With r2SCAN on r2SCAN+rVV10 geometries, we obtain for a surface Ta atom (bonded to 10 Ta, and to 3 C and Ru of the adsorbate; 0.1 Å above the adsorbate-free surface's top heavy atom) beside reacted Ru(EtCp)2 (split into C14H17Ru (on Ta) and H (on Ta)) on bare Ta(110) (coverage 0.81 per nm²) (remark: other products may be lower) a Bader charge on Ta in the ground state of 0.60 e and a Ta Bader charge (core-hole state, incl. hole charge) of -0.11 e.
With r2SCAN on r2SCAN+rVV10 geometries, we obtain for a Ta atom (bonded to 5 N, and to F of the surface) of intact adsorbed Ta(NMe2)5 on Si(100)-(2×1), with one F on each dimer atom (coverage 0.85 per nm²) (remark: at best metastable, as a reacted form is lower) a Bader charge on Ta in the ground state of 2.59 e, a Ta Bader charge (core-hole state, incl. hole charge) of 2.30 e and an adsorbate Bader electron gain in the core-hole state (overstates charge transfer) of 0.16.